According to r2SCAN meta-GGA, La5CuAg4 (space group P4/mmm) has a bulk modulus of 55 GPa.
At the r2SCAN meta-GGA level, β-zinc oxalate shows a bulk modulus of 55 GPa.
According to r2SCAN meta-GGA, an interstitial O atom (O_i) in Ir3Si2 (space group P-3m1, No. 164) has a binding energy of one added O atom of -1.98 eV, a volume that one added O atom takes up of 11.0 Å³ and a change of the cell's net moment with one O atom added of 0.00 μB.
According to r2SCAN meta-GGA, Ga2BaSe4 (space group Cccm, No. 66) has a volume of 29.4 Å³/atom.
At the a calculation of Ce³⁺'s light (r2SCAN+U ΔSCF and a learned potential's force constants) level, BaMgPF (space group P4/nmm) shows a width of each of Ce³⁺'s two emission bands at 300 K of 191 meV.
According to r2SCAN meta-GGA, In5CuS8 (space group F-43m, No. 216) has a shear modulus of 29 GPa and a Young's modulus of 77 GPa.
At the a search for surface states (r2SCAN) level, ordered Mg0.5Zn0.5O (space group Pna21, No. 33) (remark: may differ on a face or cut of like energy) shows a calculated part of the gap that surface states fill of 0.43 eV, a calculated reach of filled surface states into the gap of 0.43 eV and a calculated reach of empty surface states into the gap of 0.00 eV.
According to r2SCAN meta-GGA, NbMnLaSrO6(11-3) surface (space group Pc, No. 7) has a surface energy of 1.14 J/m2.